At the r2SCAN meta-GGA level, Nb3B4 in No. 71 shows a unscreened plasma energy of free electrons of 5.84 eV, a least unscreened plasma energy over polarisations of 5.47 eV, a lowest plasmon of 23.01 eV, a sunlight absorbed by an opaque piece of 40 %, a daylight through a 10 nm film of 24 % and a width of hyperbolic range of 0.00 eV.

According to r2SCAN meta-GGA, La2MgRh4Ge3 in No. 115 has a unscreened plasma energy of free electrons of 3.65 eV, a least unscreened plasma energy over polarisations of 3.19 eV, a lowest plasmon of 14.47 eV, a sunlight absorbed by an opaque piece of 44 %, a daylight through a 10 nm film of 24 % and a width of hyperbolic range of 0.00 eV.

At the r²SCAN+rVV10 level, Y8BiAs3Te4 in No. 166 shows a unscreened plasma energy of free electrons of 3.34 eV, a least unscreened plasma energy over polarisations of 2.82 eV, a lowest plasmon of 15.95 eV, a sunlight absorbed by an opaque piece of 63 %, a daylight through a 10 nm film of 56 % and a width of hyperbolic range of 0.00 eV.

According to r2SCAN meta-GGA, Y2MgSn9 in No. 123 has a unscreened plasma energy of free electrons of 5.34 eV, a lowest plasmon of 13.66 eV, a plasmonic quality −ε1/ε2 at 633 nm of 1.2, a sunlight absorbed by an opaque piece of 20 %, a daylight through a 10 nm film of 15 % and a width of hyperbolic range of 0.00 eV.

At the r2SCAN meta-GGA level, La5Zr3N8 in R-3m shows a unscreened plasma energy of free electrons of 4.56 eV, a least unscreened plasma energy over polarisations of 4.40 eV, a lowest plasmon of 1.70 eV, a width of clear window above plasmon of 0.00 eV, a sunlight absorbed by an opaque piece of 55 % and a daylight through a 10 nm film of 76 %.

At the r2SCAN meta-GGA level, Pd2PtCu3 in No. 65 shows a unscreened plasma energy of free electrons of 6.17 eV, a least unscreened plasma energy over polarisations of 5.88 eV, a plasmonic quality −ε1/ε2 at 633 nm of 0.58, a sunlight absorbed by an opaque piece of 32 %, a daylight through a 10 nm film of 28 % and a width of hyperbolic range of 0.00 eV.

According to r2SCAN meta-GGA, PtCu2Ga2 in No. 12 has a unscreened plasma energy of free electrons of 6.53 eV, a least unscreened plasma energy over polarisations of 5.68 eV, a lowest plasmon of 16.63 eV, a plasmonic quality −ε1/ε2 at 633 nm of 0.44, a sunlight absorbed by an opaque piece of 33 % and a daylight through a 10 nm film of 25 %.

According to r2SCAN meta-GGA, Sr4Pd3Ge in Pmm2 has a unscreened plasma energy of free electrons of 2.72 eV, a least unscreened plasma energy over polarisations of 1.46 eV, a lowest plasmon of 6.86 eV, a sunlight absorbed by an opaque piece of 51 %, a daylight through a 10 nm film of 38 % and a width of hyperbolic range of 0.00 eV.

At the r2SCAN meta-GGA level, ScAg3 in Pmmn shows a unscreened plasma energy of free electrons of 4.56 eV, a least unscreened plasma energy over polarisations of 3.70 eV, a lowest plasmon of 9.65 eV, a plasmonic quality −ε1/ε2 at 633 nm of 0.33, a sunlight absorbed by an opaque piece of 40 % and a daylight through a 10 nm film of 36 %.

According to r2SCAN meta-GGA, Fe5Zn2Ga in No. 139 has a unscreened plasma energy of free electrons of 4.89 eV, a lowest plasmon of 16.76 eV, a plasmonic quality −ε1/ε2 at 633 nm of 0.33, a sunlight absorbed by an opaque piece of 35 %, a daylight through a 10 nm film of 24 % and a width of hyperbolic range of 0.00 eV.

According to r2SCAN meta-GGA, Y3Rh7Si4 in No. 12 has a unscreened plasma energy of free electrons of 2.47 eV, a least unscreened plasma energy over polarisations of 1.90 eV, a lowest plasmon of 17.78 eV, a plasmonic quality −ε1/ε2 at 633 nm of 0.01, a sunlight absorbed by an opaque piece of 42 % and a daylight through a 10 nm film of 21 %.

According to r2SCAN meta-GGA, delta-Ga in R-3m has a unscreened plasma energy of free electrons of 6.76 eV, a least unscreened plasma energy over polarisations of 6.69 eV, a lowest plasmon of 13.79 eV, a plasmonic quality −ε1/ε2 at 633 nm of 1.8, a sunlight absorbed by an opaque piece of 12 % and a daylight through a 10 nm film of 8 %.

According to r2SCAN meta-GGA, LaPt2Al5 in No. 71 has a unscreened plasma energy of free electrons of 4.96 eV, a least unscreened plasma energy over polarisations of 4.40 eV, a lowest plasmon of 14.35 eV, a sunlight absorbed by an opaque piece of 41 %, a daylight through a 10 nm film of 20 % and a width of hyperbolic range of 0.00 eV.

At the r2SCAN meta-GGA level, ZrTi4Fe5 in P4/mmm shows a unscreened plasma energy of free electrons of 4.98 eV, a least unscreened plasma energy over polarisations of 3.95 eV, a lowest plasmon of 15.19 eV, a sunlight absorbed by an opaque piece of 42 %, a daylight through a 10 nm film of 25 % and a width of hyperbolic range of 0.00 eV.

At the r2SCAN meta-GGA level, YZrRu2 in No. 123 shows a unscreened plasma energy of free electrons of 6.02 eV, a least unscreened plasma energy over polarisations of 5.88 eV, a lowest plasmon of 11.72 eV, a sunlight absorbed by an opaque piece of 44 %, a daylight through a 10 nm film of 27 % and a width of hyperbolic range of 0.00 eV.

According to r2SCAN meta-GGA, YPtZn2Ga in No. 44 has a unscreened plasma energy of free electrons of 6.02 eV, a least unscreened plasma energy over polarisations of 5.36 eV, a lowest plasmon of 13.63 eV, a plasmonic quality −ε1/ε2 at 633 nm of 0.98, a sunlight absorbed by an opaque piece of 33 % and a daylight through a 10 nm film of 39 %.

At the r2SCAN meta-GGA level, Sc2InN in No. 194 shows a unscreened plasma energy of free electrons of 4.33 eV, a least unscreened plasma energy over polarisations of 2.15 eV, a lowest plasmon of 12.96 eV, a sunlight absorbed by an opaque piece of 48 %, a daylight through a 10 nm film of 35 % and a width of hyperbolic range of 0.11 eV.

At the r2SCAN meta-GGA level, La2Ir5Cu5 in No. 47 shows a unscreened plasma energy of free electrons of 3.56 eV, a least unscreened plasma energy over polarisations of 2.46 eV, a lowest plasmon of 13.58 eV, a plasmonic quality −ε1/ε2 at 633 nm of 0.30, a sunlight absorbed by an opaque piece of 36 % and a daylight through a 10 nm film of 21 %.

At the r2SCAN meta-GGA level, Ag5Al4 in C2/m shows a unscreened plasma energy of free electrons of 6.75 eV, a least unscreened plasma energy over polarisations of 5.78 eV, a lowest plasmon of 10.62 eV, a plasmonic quality −ε1/ε2 at 633 nm of 0.73, a sunlight absorbed by an opaque piece of 26 % and a daylight through a 10 nm film of 19 %.

At the r2SCAN meta-GGA level, Y6CO2N2 in No. 12 shows a unscreened plasma energy of free electrons of 3.33 eV, a least unscreened plasma energy over polarisations of 2.91 eV, a lowest plasmon of 13.57 eV, a sunlight absorbed by an opaque piece of 59 %, a daylight through a 10 nm film of 59 % and a width of hyperbolic range of 0.00 eV.

At the r2SCAN meta-GGA level, Ca3Ni6Cu2Al in No. 166 shows a unscreened plasma energy of free electrons of 2.96 eV, a least unscreened plasma energy over polarisations of 2.69 eV, a lowest plasmon of 8.35 eV, a plasmonic quality −ε1/ε2 at 633 nm of 0.48, a sunlight absorbed by an opaque piece of 38 % and a daylight through a 10 nm film of 28 %.

According to r2SCAN meta-GGA, Y3Ru2Ge in No. 123 has a unscreened plasma energy of free electrons of 4.82 eV, a least unscreened plasma energy over polarisations of 3.64 eV, a lowest plasmon of 13.24 eV, a plasmonic quality −ε1/ε2 at 633 nm of 0.25, a sunlight absorbed by an opaque piece of 41 % and a daylight through a 10 nm film of 30 %.

According to r2SCAN meta-GGA, Y4Mg5Ag in No. 12 has a unscreened plasma energy of free electrons of 3.02 eV, a least unscreened plasma energy over polarisations of 2.56 eV, a lowest plasmon of 4.47 eV, a width of clear window above plasmon of 0.00 eV, a plasmonic quality −ε1/ε2 at 633 nm of 0.30 and a sunlight absorbed by an opaque piece of 40 %.

At the r2SCAN meta-GGA level, Zr8C2O in No. 12 shows a unscreened plasma energy of free electrons of 2.42 eV, a least unscreened plasma energy over polarisations of 2.00 eV, a lowest plasmon of 16.97 eV, a sunlight absorbed by an opaque piece of 46 %, a daylight through a 10 nm film of 26 % and a width of hyperbolic range of 0.00 eV.